Computed values

DFT (PBE) gives the (110) surface of PdSe2 [Pa-3] (4.4 Å film) a surface energy per unit area of 0.51 J/m².
DFT (LDA) gives the (11-20) face of LiInTe2 [P3m1, No. 156] (film thickness 6.8 Å) (remark: doubtful: it includes the strain energy of another functional's geometry) a surface energy per unit area of 0.38 J/m².